Calculated properties

Crystal; Space group; Case; Theory; Remark; Result; measured
hydroxylated (101) face of α-cristobalite (SiO2) bearing 4.9 Q³ silanols per nm²; -; "etch step (*O)3Zr(OH) + HCl(g) → (*O)3ZrCl + H2O(g) (HCl replacing OH; Zr in place of the reacting Si atom), 1.63 nm² supercell"; rev-vdW-DF2//r²SCAN+rVV10; "r2SCAN+rVV10 missed its lab check on barriers; a higher saddle may lie on the way; the saddle covers only a later part of the step; the saddle covers only part of the step; the saddle may be that of another motion"; backward activation energy E_a,b (adsorbed products as reference) 0.11 eV; -
Zr2Si; I4/mcm; Si_Zr–V_Zr defect complex; r²SCAN + transition-state theory with r²SCAN vibrations; "this method missed its lab check on diffusion in compounds; its lowest form is Si vacancy plus 2 × Si on Zr's site; a lower path may exist; uses lower magnetic states in which it wasn't relaxed"; lg D of the migrating defect in the [001] direction (c axis), D in cm² s⁻¹, 300 °C -16.5; -
SiClN(C(CH3)(NCH(CH3)2))(CH(CH3)2)* → iPr-amd* + SiCl* on the Ni/Si-terminated NiSi(111) surface; -; iPr-amd: N,N'-diisopropylacetamidinate; rev-vdW-DF2; -; "N-Si separation at the saddle point for the dissociating bond 2.59 angstrom; magnitude of the imaginary vibrational wavenumber at the saddle point, slab kept rigid 59 1/cm; q_ads(TS), net Bader charge -0.66 e; change in forward activation energy on including zero-point energy -0.03 eV"; -
Ir(111)-(2×2) with 0.25 ML of O in fcc sites; -; P atom (bonded to 3 H, and to Ir of the surface) of intact adsorbed PH3, surface coverage 0.98 nm⁻²; r²SCAN ΔSCF on r²SCAN+rVV10 geometries; "its lab check passed, but had no case like this; at best metastable, as a reacted form is lower"; P 2p3/2 binding energy (referenced to the Fermi level, calibrated to one measured line) 130.67 eV; -
amorphous-phase InGaZnO4; -; "O atom (bonded to 1 In, 1 Ga and 1 Zn; 2.78 Å from the defect) at interstitial H (charge +1; as a hydroxyl; nearest metals Zn at 2.5 Å, Zn at 2.5 Å, In at 2.6 Å, Zn at 2.7 Å and Ga at 3.1 Å)"; r²SCAN; "such values missed their lab check; a learned potential made the glass; includes a lasting rearrangement of the glass"; "nuclear quadrupole coupling constant C_Q of ¹⁷O 4.78 MHz; η_Q 0.35"; -
GaN(0001) with 75% of the surface Ga atoms bearing OH and 25% bearing H2O; -; reaction O-H* + SiMe3(NMe2) → O-SiMe3* + HNMe2 (SiMe3(NMe2) = (dimethylamino)trimethylsilane), 1.05 nm² surface unit cell; optB88-vdW//r²SCAN+rVV10; "r2SCAN+rVV10 missed its lab check on barriers; the polar slab has an unscreened field; the saddle may be that of another motion; the slab has a lower form"; "ΔE‡ (from the adsorbed state) 1.35 eV; ΔE‡ relative to the separated reactants 0.57 eV"; -
theta-Al2O3; -; H_{i}–F_{O}, charge 0, at a 3-fold site of O, C1 symmetry, local vibrational mode: the highest of 3, mainly a stretch of Al-H; r²SCAN; rough, as the stretch pulls hard on its neighbours; "Δω_harm (H→D at the defect) -568.7 1/cm; harmonic isotopic frequency ratio ω_H/ω_D (D substituted for the H atom of the defect) 1.396"; -
bare TiN(100); -; "reaction [C5H7O2]* + TiCl4 → Cl* + [C5H7O2]TiCl3* at a full inhibitor layer of acetylacetone (enol) (bound by Hacac → C5H7O2* + ½ H2; 3.4 per nm²), less one molecule per cell,, 1.78 nm² cell, gas at 10 Pa"; transition-state theory on optB88-vdW//r²SCAN+rVV10; "not checked against measurements; from a constrained structure, not a true saddle; the adsorbed precursor is ionized, so this holds only at about one per cell; with estimated vibrations"; log10 of the forward rate constant from the adsorbed state (s⁻¹) at 250 °C 9.1; -
monoclinic HfO2; P2_1/c; O_{i}–Ti_{Hf}, charge 0, on the O site with 3 Hf at 2.04 to 2.14 Å, atom: Hf with 8 O at 2.06 to 2.27 Å, 2.2 Å from the defect; HSE06 ΔSCF on r²SCAN geometries; "such values missed their lab check, which had only other elements; the frozen core may make Hf's shifts 10 to 20% too large"; ΔBE(Hf 4f) vs. defect-free bulk 0.26 eV; -
gas-phase reaction Zn(C2H5)(hfac) → Zn + CH3CH2OC(CF3)CHC(CF3)O; -; hfac: hexafluoroacetylacetonate; ωB97M-V//PBE0-D3(BJ); not checked against measurements; enthalpy of reaction at 298 K 184.5 kJ mol⁻¹; -
single gas-phase pair of neutral Se and Zr atoms; -; ΔE = E_pair − ΣE_atom, lowest electronic state identified; scalar-relativistic ωB97M-V; not checked against measurements; E_int at R = 2.2 Å -4.562 eV; -
Al3V; I4/mmm; Al-V divacancy, D022 structure; PBEsol + transition-state theory with r²SCAN vibrations; "the same calculation in r2SCAN missed its lab check on diffusion in compounds; a lower path may exist; uses lower magnetic states in which it wasn't relaxed"; base-10 logarithm of the point-defect diffusivity (cm²/s) at 300 °C for migration within the basal plane -19.7; -
a-Si3N4 with an areal density of 4.3 per nm² for NH2 and 4.3 per nm² for NH; -; "reaction [C11H19O2]* + Ru(EtCp)2 → EtCp* + [C11H19O2]Ru(EtCp) (Ru(EtCp)2 = bis(ethylcyclopentadienyl)ruthenium) at a full inhibitor layer of 2,2,6,6-tetramethyl-3,5-heptanedione (enol) (bound by Hthd + NH2* → C11H19O2* + NH3; 1.7 per nm²), less one molecule per cell,, in-plane cell area 1.16 nm², pressure of the gas 10 Pa"; transition-state theory on rev-vdW-DF2//r²SCAN+rVV10; "not checked against measurements; crowded by its periodic images; from a constrained structure, not a true saddle; its edge-sharing tetrahedra may be unusually reactive; one patch of a glass that a learned potential made; the final products' energy is unknown; the reference layer relaxed to a lower form; the slab has a lower form; with estimated vibrations"; "log10 of the net rate per site in s⁻¹ at 150 °C, ignoring competing reactions -76.6; log10 of the net rate per site in s⁻¹ at 250 °C, ignoring competing reactions -62.2; log10 of the net rate per site in s⁻¹ at 350 °C, ignoring competing reactions -52.5"; -
wurtzite Al0.75Sc0.25N with In on 4.17% of the cation sites; -; stress-free, one quasi-random Al34Sc12In2N48 cell; LDA; -; longitudinal bulk acoustic wave velocity along the c axis, open circuit 8.86 km/s; -
single Ru adatom atop a coherently strained Al monolayer on Ru(0001); -; -; r²SCAN+rVV10; the added element's arrangement is assumed; "d_TS(ad–Al), shortest, lowest-barrier hop 2.26 angstrom; perpendicular height at the transition state for the most favourable hop, referenced to the clean surface's highest atom 1.70 angstrom; absolute Hirshfeld spin moment of the adatom at the saddle point of the easiest hop 0.00 μ_B"; -
monoclinic Hf0.5Zr0.5O2 of space group P21/c doped with Al (12.5% of cation sites) and Ge (6.25% of cation sites), compensated by vacancies on 3.12% of O sites; -; zero stress, one Hf13Zr13Al4Ge2O62 special quasirandom structure (SQS); r²SCAN; not checked against measurements; direction-averaged optical permittivity 4.43; -
3C-SiC (F-43m) with Al on 3.7% of the Si sites (1.8×10²¹ cm⁻³); -; periodic array of neutral dopants, at the undoped r2SCAN lattice, no spin-orbit coupling; TASK on r²SCAN geometries; the same calculation in HSE06 missed its lab check; "optical effective mass of the valence-band holes 0.747 m_0; unscreened plasma frequency 1.82 eV"; -
short-circuited TiN(111)/wz-Al0.67Sc0.33N(0001)/TiN(111) heterostructure with each electrode terminated by its Ti plane; -; 8 cation planes thick, ordered alloy with zigzag chains of the rarer cation, rock-salt TiN strained to fit the film, single domain, with 1/3 N added for each outermost cation at its top interface, polarized toward the top interface; PBEsol on r²SCAN+rVV10 geometries; "not checked against measurements; the electrode is strained by up to 5.6%"; normal component of the electric field within the film (negative if directed against the polarisation) 4.9 MV/cm; -
[CoCl2(H2O)4]⁺(aq)/[CoCl2(H2O)4](aq) half-cell; -; -; r²SCAN-D4/SMD//B3LYP-D4 with no outer waters and a literature proton hydration energy; "the same calculation in ωB97M-V/SMD missed its lab check; the method's mean absolute error on like measurements is 0.26 V; a closed shell was kept, though an open one is lower"; standard-state reduction potential referenced to SHE 1.38 V; -
H-saturated Si(100)-2×1 (two H per dimer, one on each Si); -; "band of the twist of CH2 bonded to C and Si (mixed with the rock of CH3 bonded to C; the lower in wavenumber of 2 such; one mode per cell) at the reacting site after the step Si-H* + Si(nPr)(OMe)3 → Si-Si(nPr)(OMe)2* + MeOH, 1.2 nm² supercell"; r²SCAN+rVV10; the product may have lower forms; "harmonic vibrational wavenumber ν̃ 993 1/cm; harmonic wavenumber after deuteration (H → D) 732 1/cm"; -
the gas-phase dissociative ionization e⁻ + ScCp3 → ScCp2 + Cp⁺ + 2 e⁻; -; -; B2GP-PLYP-D3(BJ)//ωB97X-D3(BJ); not checked against measurements; thermodynamic threshold energy at 0 K 11.47 eV; -
cubic Y2O3; -; V_{Y} center, charge -2, spin 1/2, on the Y site with 6 O at a mean 2.28 Å, about C1 symmetry, nucleus: O with 3 Y at 2.15 to 2.20 Å, 3.2 Å from the atom with the most spin; HSE; this charge is never the stable one; "isotropic hyperfine parameter a for ¹⁷O -3.12 MHz; uniaxial hyperfine constant b of the oxygen-17 nucleus (A∥ = a + 2b) -3.86 MHz; ¹⁷O quadrupole coupling constant -1.42 MHz; quadrupolar asymmetry parameter η_Q 0.05; spin-up minus spin-down electron count in the atom's Voronoi cell 0.022 electrons; s-orbital spin population in the atom's PAW sphere 0.001 electrons"; -
Si0.5Ge0.5(100) 2×1 with a single F bonded to each dimer atom; -; "etch step (*Si)2GeF2 + HF(g) → (*Si)GeF3 + *SiH (HF breaking the Ge-Si back bond; once the site has reacted with 1 F2), initial first coordination shell of one Ge: F at 1.72, 1.77 Å and Si at 2.39, 2.40 Å, in-plane cell area 1.22 nm²"; ωB97M-V//r²SCAN+rVV10; "r2SCAN+rVV10 missed its lab check on barriers; one random arrangement of the alloy"; "ΔE‡ relative to the adsorbed state 2.22 eV; saddle-point energy relative to the separated reactants 1.68 eV; reverse barrier 1.99 eV"; -
clean molybdenum (110) surface; -; "reaction Cl* + H* → HCl (ligand's removal by adsorbed hydrogen; following HCl → Cl* + H*), surface cell area 1.12 nm²"; RPBE//r²SCAN+rVV10; "not checked against measurements; no saddle was found"; E_act 2.19 eV; -
Si4O5N2-on-silicon system with (001) substrate orientation; -; "O atom (bonded to 3 Si at 1.74 to 1.80 Å; 0.1 Å from the defect's centre; 3.0 Å into the amorphous Si4O5N2 from the interface) at an N vacancy (charge +1; 3.0 Å into the amorphous Si4O5N2 from the interface) in a stack"; HSE06 ΔSCF; "atoms' shifts narrowly missed their lab check; one small model of the interface; atoms move off their sites"; ΔE_B(O 1s) relative to the same atom in the defect-free system 3.10 eV; -
F-terminated bixbyite In2O3(111) (10.1 F nm⁻²); -; "surface In atom (bonded to 4 F and 2 O; 1.3 Å below the surface's top heavy atom)"; PBEsol ΔSCF on r²SCAN+rVV10 geometries; "its lab check passed, but had no case like this; one of several forms of this termination; its calibration, in a metal, may not carry over"; In 3d5/2 core ionization energy (vacuum-level reference, calibrated using one measured peak) 451.46 eV; -
RhAl (CsCl prototype), Σ5 (310)[001] symmetric tilt GB, Co on Rh site; -; 1 solute atom per 0.84 nm²; RPBE; not checked against measurements; impurity segregation energy at the most favourable site with respect to a substitutional lattice site in bulk RhAl (negative = exothermic) -0.08 eV; -
Ti2SnC MAX phase; -; -; r²SCAN; -; "unit-cell parameter a 3.1647 angstrom; lattice parameter c 13.7292 angstrom"; a = 3.163, c = 13.679 Å (211 MAX phase)
a free-standing (0001) film of 6 cation layers cut from wurtzite (P63mc) AlN; -; 2×2 cell, with 3 × (OH⁻ added on the positive face and H⁺ added on the negative face) per 33 Å² cell; one-shot HSE06 on r²SCAN+rVV10 orbitals and geometries; "this method missed its lab check; sensitive to the arrangement of H; the k-mesh can miss a band edge"; "IE from the bulk valence band edge (P⁺ face) 6.43 eV; bulk-based ionization potential (IP) of the negative polar face 4.82 eV"; -
the aqueous cleavage of the Si-N bond of SiH(NH2)2-NHSiH3 (a cluster model of hydrogen-rich nitride or polysilazane) by HF; -; 3 further explicit waters, etchant at 1 mol/L, associative path; DLPNO-CCSD(T)/CBS//B3LYP-D4 plus ωB97M-V/SMD solvation; "this method missed its lab check; in ωB97M-V/SMD it lies below a neighboring minimum, so is no barrier from that side"; "Gibbs energy ΔG of transition state 2 (transfer of hydrogen) relative to the infinitely separated reactants at 25 °C -4.6 kJ mol⁻¹; free energy of the H-transfer transition state TS4 relative to the isolated reactants at 25 °C -25.3 kJ mol⁻¹"; -
Al_Ni at the NiAl(110)//Ru(0001) CSL interface; -; one antisite atom in 0.93 nm², cells matched 8:15 at the surfaces, in-plane twist 30°, Ru strains -0.2% and -2.2%; RPBE; "the same calculation in r2SCAN missed its lab check; an idealized interface, with no sites tried inside the Ru; the conductor would break within itself first"; Rice–Wang cohesion change ΔW_sep per antisite atom on the NiAl fracture surface (negative means embrittling, positive means strengthening) 0.32 eV; -
amorphous-phase Ga2O3; -; "H atom (of a hydroxyl; nearest O at 1.044 and 1.43 Å; its O has Ga at 1.84 Å (which has 4 O), Ga at 1.94 Å (3 O)) at interstitial H (charge -1; as a hydroxyl; nearest metals Ga at 2.5 Å, Ga at 2.6 Å, Ga at 2.6 Å, Ga at 2.7 Å and Ga at 3.0 Å)"; HSE06 on r²SCAN geometries; "such values missed their lab check, which had only other elements; a learned potential made the glass; metals trap two of the electrons, and in HSE06 such forms are almost never as stable as charge +1"; "²H NMR quadrupolar coupling parameter C_Q 0.115 MHz; η_Q 0.11"; -